Calculated properties

C11H13ON4Cl [P1] by r2SCAN+rVV10 shifted to the HSE06 gap -> threshold energy for direct absorption of 1 per micrometer 4.38 eV, calculated excess of the optical onset over the energy gap 0.25 eV, threshold energy for direct absorption of 10 per micrometer 4.43 eV, α at 589 nm (direct transitions only) 0.00 per μm, ideal solar cell efficiency for a 0.5 μm thick absorber with direct absorption only 0.0 %
Tl2SeO3 [C2/m] by r2SCAN+rVV10 shifted to the HSE06 gap -> threshold energy for direct absorption of 1 per micrometer 3.62 eV, calculated excess of the optical onset over the energy gap 0.55 eV, threshold energy for direct absorption of 10 per micrometer 3.82 eV, α at 589 nm (direct transitions only) 0.00 per μm, ideal solar cell efficiency for a 0.5 μm thick absorber with direct absorption only 0.7 %
NaBBr3 [P21/c] by r2SCAN+rVV10 shifted to the HSE06 gap -> threshold energy for direct absorption of 1 per micrometer 5.81 eV, calculated excess of the optical onset over the energy gap 0.22 eV, threshold energy for direct absorption of 10 per micrometer 6.04 eV, α at 589 nm (direct transitions only) 0.00 per μm, ideal solar cell efficiency for a 0.5 μm thick absorber with direct absorption only 0.0 %
CsMgRhCl6 [P312] by r2SCAN+rVV10 shifted to the HSE06 gap -> threshold energy for direct absorption of 1 per micrometer 3.66 eV, calculated excess of the optical onset over the energy gap 0.02 eV, threshold energy for direct absorption of 10 per micrometer 3.74 eV, α at 589 nm (direct transitions only) 0.00 per μm, ideal solar cell efficiency for a 0.5 μm thick absorber with direct absorption only 0.7 %
KNaTiO3 [C2/c] by r2SCAN shifted to the HSE06 gap -> threshold energy for direct absorption of 1 per micrometer 5.46 eV, calculated excess of the optical onset over the energy gap 0.03 eV, threshold energy for direct absorption of 10 per micrometer 5.63 eV, α at 589 nm (direct transitions only) 0.00 per μm, ideal solar cell efficiency for a 0.5 μm thick absorber with direct absorption only 0.0 %
CsMnZrF7 [Cmcm] by r2SCAN+U shifted to the HSE06 gap -> threshold energy for direct absorption of 1 per micrometer 7.25 eV, calculated excess of the optical onset over the energy gap 1.20 eV, threshold energy for direct absorption of 10 per micrometer 7.35 eV, α at 589 nm (direct transitions only) 0.00 per μm, ideal solar cell efficiency for a 0.5 μm thick absorber with direct absorption only 0.0 %
TiSn2O6 [P42/mnm] by r2SCAN shifted to the HSE06 gap -> threshold energy for direct absorption of 1 per micrometer 4.43 eV, calculated excess of the optical onset over the energy gap 0.89 eV, threshold energy for direct absorption of 10 per micrometer 5.08 eV, α at 589 nm (direct transitions only) 0.00 per μm, ideal solar cell efficiency for a 0.5 μm thick absorber with direct absorption only 0.0 %
BaSiB2Se6 [P1] by r2SCAN shifted to the HSE06 gap -> threshold energy for direct absorption of 1 per micrometer 3.43 eV, calculated excess of the optical onset over the energy gap 0.31 eV, threshold energy for direct absorption of 10 per micrometer 3.65 eV, α at 589 nm (direct transitions only) 0.00 per μm, ideal solar cell efficiency for a 0.5 μm thick absorber with direct absorption only 1.6 %
Na2PbMnBr6 [R3] by r2SCAN+U+rVV10 shifted to the HSE06 gap -> threshold energy for direct absorption of 1 per micrometer 4.33 eV, calculated excess of the optical onset over the energy gap 0.13 eV, threshold energy for direct absorption of 10 per micrometer 4.53 eV, α at 589 nm (direct transitions only) 0.00 per μm, ideal solar cell efficiency for a 0.5 μm thick absorber with direct absorption only 0.0 %
CdSeO3 [Pnma] by r2SCAN shifted to the HSE06 gap -> threshold energy for direct absorption of 1 per micrometer 5.22 eV, calculated excess of the optical onset over the energy gap 0.53 eV, threshold energy for direct absorption of 10 per micrometer 5.35 eV, α at 589 nm (direct transitions only) 0.00 per μm, ideal solar cell efficiency for a 0.5 μm thick absorber with direct absorption only 0.0 %
KVO2(SeO4)·3H2O [P21] by r2SCAN shifted to the HSE06 gap -> threshold energy for direct absorption of 1 per micrometer 4.97 eV, calculated excess of the optical onset over the energy gap 0.37 eV, threshold energy for direct absorption of 10 per micrometer 5.46 eV, α at 589 nm (direct transitions only) 0.00 per μm, ideal solar cell efficiency for a 0.5 μm thick absorber with direct absorption only 0.0 %
LiCa2AtO6 [R-3] by r2SCAN shifted to the HSE06 gap -> threshold energy for direct absorption of 1 per micrometer 3.46 eV, calculated excess of the optical onset over the energy gap 0.35 eV, threshold energy for direct absorption of 10 per micrometer 3.73 eV, α at 589 nm (direct transitions only) 0.00 per μm, ideal solar cell efficiency for a 0.5 μm thick absorber with direct absorption only 1.5 %
HgAlTeBr [P3m1] by r2SCAN+rVV10 shifted to the HSE06 gap -> threshold energy for direct absorption of 1 per micrometer 2.90 eV, calculated excess of the optical onset over the energy gap 0.21 eV, threshold energy for direct absorption of 10 per micrometer 3.20 eV, α at 589 nm (direct transitions only) 0.00 per μm, ideal solar cell efficiency for a 0.5 μm thick absorber with direct absorption only 5.2 %
Pb2ZnO2Br2 [C2/m] by r2SCAN+rVV10 shifted to the HSE06 gap -> threshold energy for direct absorption of 1 per micrometer 3.53 eV, calculated excess of the optical onset over the energy gap 0.33 eV, threshold energy for direct absorption of 10 per micrometer 4.29 eV, α at 589 nm (direct transitions only) 0.00 per μm, ideal solar cell efficiency for a 0.5 μm thick absorber with direct absorption only 1.1 %
AcScMoO6 [P312] by r2SCAN shifted to the HSE06 gap -> threshold energy for direct absorption of 1 per micrometer 4.20 eV, calculated excess of the optical onset over the energy gap 0.33 eV, threshold energy for direct absorption of 10 per micrometer 4.43 eV, α at 589 nm (direct transitions only) 0.00 per μm, ideal solar cell efficiency for a 0.5 μm thick absorber with direct absorption only 0.0 %
C5H8Cu2N4 [Pna21] by r2SCAN+rVV10 shifted to the HSE06 gap -> threshold energy for direct absorption of 1 per micrometer 3.97 eV, calculated excess of the optical onset over the energy gap 0.25 eV, threshold energy for direct absorption of 10 per micrometer 4.33 eV, α at 589 nm (direct transitions only) 0.00 per μm, ideal solar cell efficiency for a 0.5 μm thick absorber with direct absorption only 0.1 %
C10H10N4S [P-1] by r2SCAN+rVV10 shifted to the HSE06 gap -> threshold energy for direct absorption of 1 per micrometer 3.21 eV, calculated excess of the optical onset over the energy gap 0.12 eV, threshold energy for direct absorption of 10 per micrometer 3.32 eV, α at 589 nm (direct transitions only) 0.00 per μm, ideal solar cell efficiency for a 0.5 μm thick absorber with direct absorption only 2.6 %
perovskite DyFeO3 by r2SCAN+U shifted to the HSE06 gap (remark: 4f levels left out) -> threshold energy for direct absorption of 1 per micrometer 3.73 eV, calculated excess of the optical onset over the energy gap 0.09 eV, threshold energy for direct absorption of 10 per micrometer 3.95 eV, α at 589 nm (direct transitions only) 0.00 per μm, ideal solar cell efficiency for a 0.5 μm thick absorber with direct absorption only 0.5 %
Sr2CaS3 [P-3m1] by r2SCAN+rVV10 shifted to the HSE06 gap -> threshold energy for direct absorption of 1 per micrometer 4.04 eV, calculated excess of the optical onset over the energy gap 0.65 eV, threshold energy for direct absorption of 10 per micrometer 4.16 eV, α at 589 nm (direct transitions only) 0.00 per μm, ideal solar cell efficiency for a 0.5 μm thick absorber with direct absorption only 0.0 %
RbBrO3 [R3m] by r2SCAN shifted to the HSE06 gap -> threshold energy for direct absorption of 1 per micrometer 5.41 eV, calculated excess of the optical onset over the energy gap 0.00 eV, threshold energy for direct absorption of 10 per micrometer 5.67 eV, α at 589 nm (direct transitions only) 0.00 per μm, ideal solar cell efficiency for a 0.5 μm thick absorber with direct absorption only 0.0 %
KLaTi2O6 [C2/c] by r2SCAN shifted to the HSE06 gap -> threshold energy for direct absorption of 1 per micrometer 5.89 eV, calculated excess of the optical onset over the energy gap 0.09 eV, threshold energy for direct absorption of 10 per micrometer 5.98 eV, α at 589 nm (direct transitions only) 0.00 per μm, ideal solar cell efficiency for a 0.5 μm thick absorber with direct absorption only 0.0 %
TmCrTeO6 [P-31c] by r2SCAN+U shifted to the HSE06 gap (remark: 4f levels left out) -> threshold energy for direct absorption of 1 per micrometer 4.83 eV, calculated excess of the optical onset over the energy gap 0.35 eV, threshold energy for direct absorption of 10 per micrometer 4.99 eV, α at 589 nm (direct transitions only) 0.00 per μm, ideal solar cell efficiency for a 0.5 μm thick absorber with direct absorption only 0.0 %
Al8SiO14 [Pmc21] by r2SCAN shifted to the HSE06 gap -> threshold energy for direct absorption of 1 per micrometer 6.45 eV, calculated excess of the optical onset over the energy gap 1.33 eV, threshold energy for direct absorption of 10 per micrometer 7.66 eV, α at 589 nm (direct transitions only) 0.00 per μm, ideal solar cell efficiency for a 0.5 μm thick absorber with direct absorption only 0.0 %
α-eucryptite (LiAlSiO4) [R3] by r2SCAN shifted to the HSE06 gap -> threshold energy for direct absorption of 1 per micrometer 7.61 eV, calculated excess of the optical onset over the energy gap 0.58 eV, threshold energy for direct absorption of 10 per micrometer 8.47 eV, α at 589 nm (direct transitions only) 0.00 per μm, ideal solar cell efficiency for a 0.5 μm thick absorber with direct absorption only 0.0 %